CdBi2O6 (P-31m, trigonal) / WC (remark: doubtful: it includes the strain energy of another functional's geometry) / enthalpy of formation -0.79 eV/atom
In2Al4PSb5 (Cm, monoclinic) / DFT (PBEsol) / enthalpy of formation -0.12 eV/atom
Co2Al3 (P-3m1, trigonal) / WC (remark: doubtful: it includes the strain energy of another functional's geometry) / enthalpy of formation -0.44 eV/atom
TiBr2Cl (Ama2, orthorhombic) / rVV10 / enthalpy of formation -1.61 eV/atom
MoIr3Al2 (P4/mmm) / DFT (LDA) / enthalpy of formation -0.78 eV/atom
Ir3RhPt2 (P3m1, trigonal) / MACE-MPA-0 (machine-learned potential) / enthalpy of formation 0.06 eV/atom
CrGa2 (P6/mmm, hexagonal) / DFT (LDA) (remark: doubtful: it relaxed to a cell whose proportions differ from the given one's by over 8%) / enthalpy of formation 0.18 eV/atom
BaPtIrSi2 (I-4m2, tetragonal) / DFT (LDA) (remark: doubtful: it includes the strain energy of another functional's geometry) / enthalpy of formation -0.76 eV/atom